DFT results

perovskite-phase CaTiO$_{3}$ with Bi occupying 4 of the Ca sites and Sc occupying 4 of the Ti sites in 8 formula units, one SQS cell, zero stress, Cc symmetry by r2SCAN+rVV10 (remark: not checked against measurements) -> avg. bond distance for Ca 2.439 angstrom, smallest nearest-neighbor distance around Ca 2.307 angstrom, effective coordination number of Ca 6.2, maximum calcium offset with respect to its site in the ideal structure 0.40 angstrom, avg. bond distance for Bi 2.368 angstrom, smallest nearest-neighbor distance around Bi 2.253 angstrom